Simulation summary

Compound; Symmetry; Method; Result
Ag2S; Cmcm; DFT-r2SCAN; "elastic tensor component C44 5.3 GPa; elastic tensor component C55 8.4 GPa; elastic tensor component C66 8.5 GPa"
Fr2KTlCl6; Fm-3m; r²SCAN+rVV10; energy separation between the two highest valence bands 0.00 eV
BaLaCuSe2S; Cmcm; r²SCAN+rVV10; energy separation between the two highest valence bands 0.00 eV
Nd3DyS6; R-3; r²SCAN+rVV10; ΔE_f -2.36 eV per atom
Rb2NaCrCl6; Fm-3m; r²SCAN+U+rVV10; "principal component of the electric field gradient at the rubidium site 0.00 ×10²¹ V/m²; principal component of the electric field gradient at the sodium site 0.00 ×10²¹ V/m²; principal component of the electric field gradient at the chromium site 0.00 ×10²¹ V/m²; principal component of the electric field gradient at the chlorine site 11.9 ×10²¹ V/m²; η of the EFG at Cl 0.00; modulus of the chlorine nuclear quadrupole coupling e²Qq/h 23.5 MHz"
BaSrGa2Ge2; P63/mmc; DFT-r2SCAN; average interband contribution to Im(ε) in the 800–2500 nm range 9.6
RhGeTe; P21/c; DFT-r2SCAN; "principal component of the electric field gradient at the tellurium site -5.47 ×10²¹ V/m²; η of the EFG at Te 0.77"
Ca2Pd4Ge3Bi; P-4m2; DFT-r2SCAN; "L* value 84; redness (a*) -6; colour coordinate b* 27; chroma C* 28"